DFT-PBEsol gives In<sub>2</sub>AlGaSe<sub>4</sub> (Cm) a V/N of 26 Å^3/atom.
DFT-PBEsol predicts that In<sub>3</sub>Al<sub>4</sub>P<sub>4</sub>Bi<sub>3</sub> (R3m) has an E<sub>f</sub> of -0.1 eV per atom.
PET-OMat-S (machine-learned potential) gives Ti<sub>6</sub>PdAs<sub>2</sub> (P-62m) (remark: without LO-TO splitting) an ω<sub>max</sub>(Γ) of 291 1/cm.
PET-OMat-S (machine-learned potential) gives CoPt<sub>8</sub> (I4/mmm) (at 10 GPa) (remark: without LO-TO splitting) an ω<sub>max</sub>(Γ) of 190 1/cm.
DFT (LDA) predicts that MnPtNi<sub>4</sub> (P2/m) has an electronic DOS in a window of about ±0.4 eV centered on the Fermi energy of 1.387 states/eV per atom, a spin polarisation in the vicinity of the Fermi level of -16.17 % and a largest local spin magnetic moment μ<sub>spin</sub> of 3.160 Bohr magnetons.
hybrid DFT (HSE06) predicts that BeZn<sub>3</sub>Te<sub>3</sub>S (Cm) (remark: doubtful: it includes the strain energy of another functional's geometry) has a formation energy referenced to the I-42m phases of BeZn<sub>3</sub>Te<sub>4</sub> and BeZn<sub>3</sub>S<sub>4</sub> of 33.66 meV per atom.
DFT (r2SCAN) predicts that Ga3AsS2 (Immm) has an E<sub>f</sub> of -0.4 eV per atom.
MACE-MPA-0 (machine-learned potential) predicts that RbNaOsO<sub>4</sub> (I-4) (remark: without LO-TO splitting) has an ω<sub>max</sub>(Γ) of 859 1/cm.